amorphous InGaZnO4 (cooled at 3 K/ps), O atom (bonded to 1 Ga and 2 Zn at 1.87 to 1.95 Å), defect-free, quenched sample 8 by r2SCAN with semicore states (remark: such values missed their lab check; a learned potential made the glass) => C_Q (e²qQ/h) of ¹⁷O -3.76 MHz
amorphous multicomponent oxide with In, Ga and Zn cations in a mole ratio of 1:3:2, O atom (neighbours Ga at 1.80 Å (which has 4 O), Zn at 1.99 Å (4 O), In at 2.06 Å (4 O); 2.81 Å from the defect) at interstitial H (charge -1; as H on metal; nearest metals In at 1.8 Å, Ga at 2.7 Å, Ga at 2.7 Å, Zn at 2.8 Å and Zn at 2.9 Å) by HSE06 on r2SCAN geometries (remark: such values missed their lab check; a learned potential made the glass; usually not the lowest form at this charge) => C_Q (e²qQ/h) of ¹⁷O 4.41 MHz, η_Q 0.52
a-In-Ga-O (cation ratio In:Ga = 1:1), O atom (bonded to 1 In and 2 Ga; 3.46 Å from the defect) at an O vacancy (charge +2; the missing O was bonded to 1 In and 2 Ga; nearest metals Ga at 1.7 Å, Ga at 1.8 Å, In at 2.1 Å, Ga at 3.0 Å and Ga at 3.2 Å) by LAK on r2SCAN geometries (remark: such values missed their lab check; a learned potential made the glass) => C_Q (e²qQ/h) of ¹⁷O 5.21 MHz
amorphous multicomponent oxide with In, Ga and Zn cations in a mole ratio of 2:1:1, O atom (neighbours Zn at 1.93 Å (which has 4 O), In at 2.09 Å (6 O), In at 2.13 Å (5 O); 2.47 Å from the defect) at interstitial H (charge -1; as H on metal; nearest metals In at 1.8 Å, In at 2.3 Å, Zn at 2.4 Å, Zn at 3.0 Å and Zn at 3.1 Å) by r2SCAN (remark: such values missed their lab check; a learned potential made the glass; usually not the lowest form at this charge) => C_Q (e²qQ/h) of ¹⁷O 4.74 MHz, η_Q 0.22
amorphous multicomponent oxide with In, Ga and Zn cations in a mole ratio of 3:1:1, O atom (bonded to 2 In and 1 Zn; 2.11 Å from the defect) at interstitial H (charge -1; as a hydroxyl; nearest metals In at 2.5 Å, Zn at 2.7 Å, In at 2.7 Å, In at 2.8 Å and In at 3.1 Å) by r2SCAN (remark: such values missed their lab check; a learned potential made the glass; it may ionize in a larger cell; metals trap two of the electrons, and in HSE06 such forms are almost never as stable as charge +1; includes a lasting rearrangement of the glass; the sign means little, as η is near 1) => C_Q (e²qQ/h) of ¹⁷O 4.55 MHz, η_Q 0.98
amorphous multicomponent oxide with In, Ga and Zn cations in a mole ratio of 1:2:1, O atom (bonded to 2 In and 2 Zn at 2.06 to 2.14 Å), defect-free quenched configuration #3 by LAK on r2SCAN geometries (remark: such values missed their lab check; a learned potential made the glass) => C_Q (e²qQ/h) of ¹⁷O 1.71 MHz
amorphous In-Ga-Zn oxide (In:Ga:Zn = 1:4:1), O atom (bonded to 4 Ga; 3.94 Å from the defect) at an O vacancy holding one H (charge -1; as H on metal; the missing O was bonded to 3 Ga; nearest metals Ga at 1.5 Å, Ga at 1.6 Å, Ga at 2.1 Å, Ga at 2.7 Å and Ga at 3.4 Å) by LAK on r2SCAN geometries (remark: such values missed their lab check; a learned potential made the glass; metals trap two of the electrons, and in HSE06 such forms are almost never as stable as charge +1) => C_Q (e²qQ/h) of ¹⁷O 4.20 MHz
amorphous multicomponent oxide with In, Ga and Zn cations in a mole ratio of 2:1:3, O atom (bonded to 2 In, 1 Ga and 1 Zn at 1.90 to 2.17 Å), defect-free quenched configuration #2 by HSE06 on r2SCAN geometries (remark: such values missed their lab check; a learned potential made the glass) => C_Q (e²qQ/h) of ¹⁷O -1.58 MHz
amorphous multicomponent oxide with In, Ga and Zn cations in a mole ratio of 5:1:3, O atom (bonded to 2 In and 1 Ga; 3.67 Å from the defect) at an O vacancy holding one H (charge -1; as H on metal; the missing O was bonded to 1 Ga and 2 Zn; nearest metals Zn at 2.0 Å, Zn at 2.0 Å, Ga at 2.1 Å, In at 2.6 Å and Ga at 3.3 Å) by r2SCAN (remark: such values missed their lab check; a learned potential made the glass; metals trap two of the electrons, and in HSE06 such forms are almost never as stable as charge +1) => C_Q (e²qQ/h) of ¹⁷O 4.62 MHz, η_Q 0.88
amorphous In-Ga-Zn oxide (In:Ga:Zn = 2:2:1), O atom (bonded to 3 In and 1 Ga; 3.96 Å from the defect) at interstitial H (charge -1; as a hydroxyl; nearest metals Zn at 2.5 Å, In at 2.6 Å, In at 2.6 Å, Zn at 2.9 Å and Ga at 3.0 Å) by HSE06 on r2SCAN geometries (remark: such values missed their lab check; a learned potential made the glass; metals trap two of the electrons, and in HSE06 such forms are almost never as stable as charge +1; includes a lasting rearrangement of the glass) => C_Q (e²qQ/h) of ¹⁷O 2.73 MHz
amorphous multicomponent oxide with In, Ga and Zn cations in a mole ratio of 10:1:1, O atom (bonded to 3 In and 1 Zn; 3.58 Å from the defect) at an O vacancy (charge 0; the missing O was bonded to 3 In; nearest metals In at 2.0 Å, In at 2.1 Å, In at 2.3 Å, In at 2.9 Å and Zn at 3.2 Å) by LAK on r2SCAN geometries (remark: such values missed their lab check; a learned potential made the glass; it may ionize in a larger cell) => C_Q (e²qQ/h) of ¹⁷O 3.19 MHz
amorphous multicomponent oxide with In, Ga and Zn cations in a mole ratio of 1:1:4, O atom (bonded to 1 In and 3 Zn at 1.98 to 2.05 Å), defect-free quenched configuration #3 by LAK on r2SCAN geometries (remark: such values missed their lab check; a learned potential made the glass) => C_Q (e²qQ/h) of ¹⁷O 1.78 MHz
amorphous Ga-Zn oxide (Ga:Zn = 1:1), O atom (bonded to 2 Ga and 1 Zn; 3.81 Å from the defect) at interstitial H (charge +1; as a hydroxyl; nearest metals Ga at 2.4 Å, Ga at 2.4 Å, Ga at 2.9 Å, Ga at 3.1 Å and Ga at 3.7 Å) by r2SCAN (remark: such values missed their lab check; a learned potential made the glass) => C_Q (e²qQ/h) of ¹⁷O 6.58 MHz, η_Q 0.40
amorphous In-Zn oxide (In:Zn = 1:5), O atom (bonded to 4 Zn; 3.28 Å from the defect) at an O vacancy holding one H (charge +1; as H on metal; the missing O was bonded to 1 In and 4 Zn; nearest metals Zn at 1.8 Å, Zn at 2.2 Å, In at 2.2 Å, Zn at 2.6 Å and Zn at 2.7 Å) by r2SCAN (remark: such values missed their lab check; a learned potential made the glass) => C_Q (e²qQ/h) of ¹⁷O -2.45 MHz, η_Q 0.48
amorphous multicomponent oxide with In, Ga and Zn cations in a mole ratio of 3:1:2, O atom (bonded to 1 In, 1 Ga and 2 Zn at 1.91 to 2.13 Å), defect-free quenched configuration #2 by r2SCAN (remark: such values missed their lab check; a learned potential made the glass) => C_Q (e²qQ/h) of ¹⁷O -2.10 MHz, η_Q 0.77
amorphous multicomponent oxide with In, Ga and Zn cations in a mole ratio of 1:1:2, O atom (bonded to 2 In and 1 Zn; 3.61 Å from the defect) at an O vacancy (charge +2; the missing O was bonded to 1 Ga and 2 Zn; nearest metals Zn at 1.9 Å, Zn at 2.1 Å, Ga at 2.6 Å, Ga at 3.1 Å and Zn at 3.2 Å) by LAK on r2SCAN geometries (remark: such values missed their lab check; a learned potential made the glass) => C_Q (e²qQ/h) of ¹⁷O 4.75 MHz